Calculated properties

Crystal; Space group; System; Method; Result
CuPN2; I-42d; -1.2% uniaxial strain along [001]; r2SCAN+D4; "average electronic part of the relative permittivity 6.052; static refractive index n(0) averaged over directions 2.460; birefringence Δn (ne − no) -0.038"
SiGeO4; I-4; -; DFT (PBEsol); "average electronic part of the relative permittivity 2.516; static refractive index n(0) averaged over directions 1.586; birefringence Δn (ne − no) 0.012"
BaCaTe2; P4/mmm; -; DFT (PBEsol); "average electronic part of the relative permittivity 6.630; static refractive index n(0) averaged over directions 2.575"
ZnIn2S2TeSe; P1; -; r2SCAN meta-GGA; "average electronic part of the relative permittivity 6.627; static refractive index n(0) averaged over directions 2.574"